Task: estimate the r2SCAN+rVV10 result for C10H10ClCrNO3 (space group P-1).
Answer: gap slope with pressure -113 meV/GPa, theoretical gap slope with log volume 1.33 eV, theoretical least direct gap slope with log volume 1.50 eV and hydrostatic bulk modulus 11.8 GPa

Q: What does r2SCAN+rVV10 give for Hg₂O(NO₃) (space group P2₁/c, no. 14)?
A: The gap slope with pressure is -42.3 meV/GPa, the theoretical gap slope with log volume is 1.59 eV, the theoretical least direct gap slope with log volume is 1.59 eV and the hydrostatic bulk modulus is 37.6 GPa.

Q: What does r2SCAN+U+rVV10 give for Rb₃Fe₂Cl₉ (space group P3̄m1, no. 164)?
A: The gap slope with pressure is -9.2 meV/GPa, the theoretical gap slope with log volume is 0.23 eV, the theoretical least direct gap slope with log volume is 0.60 eV, the log moment slope with log volume is 0.05 and the hydrostatic bulk modulus is 24.8 GPa.

Q: What does r2SCAN+U give for Cs₃MnO₄ (space group Imm2, no. 44)?
A: The gap slope with pressure is -6.4 meV/GPa, the theoretical gap slope with log volume is 0.17 eV, the theoretical least direct gap slope with log volume is 0.00 eV, the log moment slope with log volume is 0.08 and the hydrostatic bulk modulus is 26.1 GPa.

Q: What does r2SCAN meta-GGA give for CaYCuS₃ (space group Cmcm, no. 63)?
A: The gap slope with pressure is -8.7 meV/GPa, the theoretical gap slope with log volume is 0.53 eV, the theoretical least direct gap slope with log volume is -0.41 eV and the hydrostatic bulk modulus is 60.9 GPa.

Q: What does r2SCAN meta-GGA give for SrInAsO (space group P6₃mc, no. 186)?
A: The gap slope with pressure is 72.8 meV/GPa, the theoretical gap slope with log volume is -4.09 eV, the theoretical least direct gap slope with log volume is -4.09 eV and the hydrostatic bulk modulus is 56.2 GPa.

Q: What does r2SCAN+U give for ordered W₀.₅Mo₀.₅O₂ (space group Cmmm, no. 65)?
A: The gap slope with pressure is -17.9 meV/GPa, the theoretical gap slope with log volume is 4.10 eV, the theoretical least direct gap slope with log volume is 3.89 eV, the log moment slope with log volume is 0.12 and the hydrostatic bulk modulus is 229 GPa.

Q: What does r2SCAN meta-GGA give for LaTiNbO₆ (space group C2, no. 5)?
A: The gap slope with pressure is 1.9 meV/GPa, the theoretical gap slope with log volume is -0.23 eV, the theoretical least direct gap slope with log volume is -0.62 eV and the hydrostatic bulk modulus is 118 GPa.